Computed values

With PET-OMat-S (machine-learned potential), we obtain for Ti₃MoC₃N (space group R3m) a G_VRH of 175.6 GPa, a Hill-averaged Young's modulus of 432.7 GPa, an elastic tensor component C11 of 499.1 GPa, an elastic tensor component C12 of 146.2 GPa, an elastic tensor component C13 of 164.4 GPa and an elastic tensor component C33 of 477.4 GPa.